Simulation summary

We ran ωB97M-V without VV10//ωB97X-D3(BJ) on gaseous CHI2 (name: diiodomethyl radical) (remark: not checked against measurements) and found that its static isotropic electronic polarizability α_iso is 12.3 Å3.
We ran B3LYP-D4/C-PCM on the fifth transition state in the aqueous cleavage of the Ta-O bond of TaO(OH)2-OTaO(OH)2 (a cluster model of Ta2O5) by H2O2 (keeping its O-O bond) (3 further explicit waters, etchant at 1 mol/L, a path on which the metal first binds the new group; at this point: Ta-O breaks) and found that its tantalum–oxygen separation along the bond to the leaving group is 2.909 Å and its imaginary frequency (absolute value) is 92 1/cm.
When an As-vacancy complex in silicon (M_tot = 0 μ_B at q = +1, M_tot = 1 μ_B at q = 0) is calculated with r²SCAN (remark: such energies were too low in their lab check), the vertical emission energy for radiative electron capture at charge state +1 is 0.57 eV and the vertical excitation energy from the VBM to the defect level, initial charge state +1 is 0.20 eV.
We ran PBEsol + Boltzmann transport on D022 Al3Nb (I4/mmm) (D022 structure) (remark: the same calculation in r2SCAN missed its lab check) and found that its electron-phonon resistivity at 373 K along [100] is 31.1 μΩ cm, its c-axis phonon-limited resistivity at 373 K is 23.5 μΩ cm and its direction-averaged phonon-limited resistivity at 373 K is 28.1 μΩ cm.
We ran r²SCAN on an O atom (bonded to 3 In and 1 Ga; 3.29 Å from the defect) at interstitial H (charge +1; as a hydroxyl; nearest metals In at 2.5 Å, In at 2.7 Å, In at 2.7 Å, In at 2.9 Å and Ga at 2.9 Å) in amorphous In-Ga-Zn-O (In:Ga:Zn = 3:2:1) (remark: not checked against measurements; a learned potential made the glass; without the cell's charged background, about 0.2 eV higher per unit of positive charge; with the core hole its sign may differ) and found that its O 1s BE shift (initial state only) vs. mean O BE of the defect-free film is 0.09 eV and its initial-state chemical shift of the O 1s XPS binding energy from the same atom's defect-free value is -0.02 eV.
When the gas-phase reaction WOBr3 → WBr3 + O is calculated with rev-vdW-DF2//PBE0-D3(BJ) (remark: not checked against measurements), the 298 K enthalpy of reaction is 741.3 kJ/mol.
When the gas-phase dissociative ionization e⁻ + RuF2(CO)2 → RuF(CO)2 + F⁺ + 2 e⁻ is calculated with ωB97M-V//ωB97X-D3(BJ) (remark: not checked against measurements; a ground state's spin is unsure), the thermochemical threshold Eth(0 K) is 20.74 eV.
When polar Pca2₁ Hf0.5Zr0.5O2 containing Zn on 9.38% of cation sites together with compensating O-site vacancies on 4.69% of O sites (0 GPa, Zr15Hf14Zn3O61 quasirandom supercell, single configuration, single domain, 1-axis on the long axis, 3-axis on the polarization vector as defined from cubic fluorite) is calculated with r2SCAN+rVV10 (remark: not checked against measurements; linear only in small strains), the piezoelectric stress constant e33 is -0.75 C/m2, the piezoelectric stress constant e31 is 0.03 C/m2, the piezoelectric stress constant e32 is -0.93 C/m2, the piezoelectric stress constant e15 is 0.14 C/m2 and the piezoelectric stress constant e24 is 0.70 C/m2.
When one impact of a neutral 50 eV Ar atom on Cl-terminated Si0.5Ge0.5(100)-(2×1) (one Cl per dimer atom) (incident along the normal, aimed at a point 0.1 Å from the middle of the widest gap between the top atoms, on a line that passes 1.85 Å from Ge 1.2 Å below the top and 0.23 Å from Ge 2.5 Å below the top, slab at 0 K, at the moment of the greatest force on the projectile) is calculated with r²SCAN (remark: not checked against measurements; one trajectory, not a mean), the E_pot relative to the resting slab plus the isolated projectile is 34.23 eV.
When the cobalt–nickel neutral-atom pair in isolation (lowest-energy electronic state found) is calculated with scalar-relativistic r2SCAN, the energy separation of the two lowest-lying electronic configurations found at an internuclear distance of 1.4 Å is 0.40 eV, the energy separation of the two lowest-lying electronic configurations found at an internuclear distance of 1.5 Å is 0.15 eV, the energy separation of the two lowest-lying electronic configurations found at an internuclear distance of 1.6 Å is 0.04 eV, the energy separation of the two lowest-lying electronic configurations found at an internuclear distance of 1.8 Å is 0.01 eV and the energy separation of the two lowest-lying electronic configurations found at an internuclear distance of 2 Å is 0.01 eV.
When ClF3/α-cristobalite SiO2(101), single-silanol density 4.9 nm⁻² (not dissociated, surface concentration 0.61E14 cm-2) is calculated with r2SCAN+rVV10 (remark: this method missed its lab check; at best metastable, as a reacted form is lower in r2SCAN+rVV10), the adsorption energy (negative if bound) is -0.70 eV.
When the gas-phase ion-pair formation e⁻ + ReS2 → ReS⁺ + S⁻ + e⁻ is calculated with B2GP-PLYP-D3(BJ)//ωB97X-D3(BJ) (remark: not checked against measurements; spin-contaminated), the thermochemical threshold Eth(0 K) is 11.40 eV.
We ran transition-state theory on rev-vdW-DF2//r2SCAN+rVV10 on MoO2Cl2 adsorbed on a full inhibitor layer of HCOOH (bound by HCOOH + OH* → CHO2* + H2O; 4.5 per nm²) on amorphous Al2O3 with 7.2 OH per 100 Å² of surface (surface cell area 1.11 nm², p = 10 Pa) (remark: not checked against measurements; one patch of a glass that a learned potential made; the slab has a lower form; with estimated vibrations) and found that its lg θeq for molecular adsorption at 400 °C, with no reactions considered is -7.7.
We ran HSE06 on r2SCAN+rVV10 geometries on Ti_Hf at the 180° domain wall on (100) in polar orthorhombic HfO2 (space group Pca2_1) (DW type: tetragonal pattern conserved with no polar-layer offset, charge: 0, defect position in nonpolar parent cell: (0, 0, 0), DW area per defect: 51 Å²) (remark: not checked against measurements) and found that its absolute difference in defect energy between the two domains is 0.003 eV.
We ran PBEsol on r2SCAN geometries on the model's only Hf atom bonded to five O in the amorphous HfO2 in a stack of W(110)/amorphous HfO2/W(110) with an excess of 6.2 O atoms nm⁻² (remark: atoms' shifts narrowly missed their lab check; one small model of the interface; the stack has a lower, rebuilt form; the shift's zero is unsure by a few tenths of an eV; the frozen core made Hf's shifts 21% too large in test molecules) and found that its initial-state Hf 4f binding-energy shift (relative to the mean line 3 to 5.5 Å from the metal in the amorphous HfO2) is 0.01 eV.
We ran RPBE//rev-vdW-DF2 on Al(hfac)(CH3) adsorbed on Ru(0001) (hfac: hexafluoroacetylacetonate) (remark: the same calculation in rev-vdW-DF2 missed its lab check) and found that its formation energy w.r.t. Al(s) + CH4(g) + H2O(g) + HF(g) + H2(g) is 9.78 eV.
We ran HSE06 on r2SCAN geometries on an O atom (bonded to 3 In and 1 Zn; 2.94 Å from the defect) at an O vacancy holding one H (charge -1; as H on metal; the missing O was bonded to 2 In and 2 Zn; nearest metals Zn at 1.9 Å, In at 2.0 Å, In at 2.5 Å, Zn at 2.8 Å and In at 3.5 Å) in amorphous InGaZnO4 (cooled at 270 K/ps) (remark: such values missed their lab check; a learned potential made the glass; metals trap two of the electrons, and in HSE06 such forms are almost never as stable as charge +1; includes a lasting rearrangement of the glass) and found that its ¹⁷O quadrupolar coupling constant C_Q is -1.31 MHz.
We ran r2SCAN+rVV10//rev-vdW-DF2 on H abstraction from SiH2N(C(CH3)(NCH3))(CH3)* by the Si-terminated RhSi(011) surface (MnP-type, b < a < c) to give SiHN(C(CH3)(NCH3))(CH3)* and H* (remark: not checked against measurements) and found that its reaction energy relative to isolated adsorbed species, without coadsorbate interactions is -0.17 eV.
We ran HSE06 on a Fe-for-Hf substitution in monoclinic hafnium oxide (No. 14) (spin-3 center in the +2 charge state, symmetry close to C1) (remark: a lower, rearranged state exists) and found that its net unpaired spin on all iron atoms combined is 3.63 electrons, its net unpaired spin on all hafnium atoms combined is -0.03 electrons and its net unpaired spin on all oxygen atoms combined is 2.40 electrons.
When a C atom (bonded to 3 H and Pt; 4.3 Å above the adsorbate-free surface's top heavy atom; one of 2 alike) of intact adsorbed Pt(MeCp)Me3 on Ir(111), with a quarter layer of O in fcc hollows (2×2) (coverage 0.98 per nm²) is calculated with r2SCAN on r2SCAN+rVV10 geometries, the ground-state q_Bader(C) is -0.06 e.
When W(CH3)F5 adsorbed on W(110) is calculated with r2SCAN+rVV10//rev-vdW-DF2 (remark: the same calculation in rev-vdW-DF2 missed its lab check; some starts fell apart, so it may be short-lived), the formation energy (reference phases: W(s), CH4(g), HF(g), H2(g)) is -4.06 eV.
We ran PBEsol on HSE06 geometries on a Ta interstitial defect in β-silicon nitride (No. 176) (charge +3, spin 1, about S6 symmetry, nucleus: Si with 4 N at 1.72 to 1.75 Å, 4.55 Å from the atom with the most spin, mean of 6 alike) (remark: the isotropic part lacks core polarization) and found that its Fermi-contact hyperfine coupling a for silicon-29 is -0.74 MHz and its ²⁹Si dipolar hyperfine coupling T (A∥ = a_iso + 2T) is -0.12 MHz.
When Te-doped 4H-SiC (P6₃mc, 1.3×10²¹ cm⁻³, 2.78% of Si sites substituted) (neutral impurity under periodic boundary conditions, cubic-like (k) site surrounded by 4 C, site-symmetry group m (Cs), cell held at the undoped r2SCAN lattice, without spin-orbit coupling) is calculated with TASK on r2SCAN geometries (remark: not checked against measurements; another form is close in energy, and other methods may prefer it), the doping-induced valence band edge shift (aligned at the host cores) is -0.049 eV, the spectral weight PKm(k) of the valence band edge state is 97 % and the Te-projected weight of the valence-band edge is 0.8 %.
We ran HSE06 on r2SCAN+rVV10 geometries on P21/c HfO2 co-doped with 12.5% Y on the cation sublattice and 6.25% F on the anion sublattice (unstressed, disorder represented by a single Hf28Y4O60F4 quasirandom cell) (remark: not checked against measurements) and found that its ΔE relative to the polar Pca2_1 phase is -63.9 meV per formula unit.
We ran GGA-PBEsol on tetragonal P42/nmc Hf0.5Zr0.5O2 with Al and Ta substituting 6.25% and 6.25% of the cations, respectively (in-plane lattice fixed to the polar phase's (001) plane at -2% biaxial strain, most stable orientation of this phase, one Hf14Zr14Al2Ta2O64 special quasirandom structure) (remark: not checked against measurements; the tetragonal cell is distorted, and is tetragonal only on average) and found that its orientationally averaged ε∞ is 5.22.
When the reaction Ru(acac)3* → Ru(acac)2* + acac* on Ru/Si-terminated CsCl-type RuSi(110) (acac: acetylacetonate) is calculated with r2SCAN+rVV10//rev-vdW-DF2 (remark: this method puts whole depositions too far uphill), the reaction energy relative to isolated adsorbed species, without coadsorbate interactions is -1.52 eV.
We ran rev-vdW-DF2 on the reaction Rh(acac)3* → Rh(CH3C(O)CHC(CH2)O)(acac)2* + H* on Rh(111) precovered with 15.9 Si per nm² (1.57 nm² cell, acac: acetylacetonate) (remark: this method puts whole depositions too far uphill) and found that its reaction energy relative to isolated adsorbed species, without coadsorbate interactions is -1.49 eV.
We ran HSE06 on a Hf atom (bonded to 6 O at 1.94 to 2.58 Å; 2.3 Å from the defect's centre; 1.0 Å into the monoclinic HfO2 from the interface) at an O vacancy (charge 0; 2.6 Å into the monoclinic HfO2 from the interface) in a stack of HfO2 (monoclinic, (001) orientation) on SiO2 (amorphous) (remark: one small model of the interface) and found that its IAO atomic charge of hafnium in the electronic ground state is 1.46 e.
We ran HSE06 on polar Pca2₁ ZrO2 containing Pb on 9.38% of cation sites together with compensating O-site vacancies on 4.69% of O sites (0 GPa, Zr29Pb3O61 quasirandom supercell, single configuration, single domain, 1-axis on the long axis, 3-axis on the polarization vector as defined from cubic fluorite) (remark: not checked against measurements) and found that its d33 is -2.8 pm/V, its d31 is -2.3 pm/V, its d32 is -8.2 pm/V, its d15 is -10.0 pm/V, its d24 is 7.2 pm/V and its d33,f (clamped film, along c) is -5.68 pm/V.
When an H atom (neighbours In at 1.80 Å (which has 4 O); nearest O at 2.85 and 2.94 Å) at an O vacancy holding one H (charge 0; as H on metal; the missing O was bonded to 3 In; nearest metals In at 2.1 Å, In at 2.5 Å, In at 2.5 Å, In at 3.3 Å and In at 3.6 Å) in a-In2O3 is calculated with LAK on r2SCAN geometries (remark: a learned potential made the glass; it may ionize in a larger cell; this form is never the stable one in HSE06), the s-orbital spin population in the atom's PAW sphere is 0.008 electrons.
When a pseudomorphic Pd film on Al(110) (1 monolayer) is calculated with r2SCAN+rVV10, the work function, φ is 4.58 eV, the shortest adlayer–Al(substrate) interatomic distance, first adlayer is 2.41 Å, the top-layer spin magnetic moment per atom (Hirshfeld, absolute value) is 0.00 μB and the surface d-band center vs. EF, top layer is -3.19 eV.
When fluorine atom replacing sulfur in a free-standing 1T-SnS2 monolayer is calculated with HSE06 (remark: such sites, shapes and spins missed their lab check), the μ_spin, net, at charge -1 is 0.0 μB, the d_min(F–Sn) in charge state -1 is 2.21 Å and the net atomic charge of F from Bader analysis, charge state -1 is -0.81 e.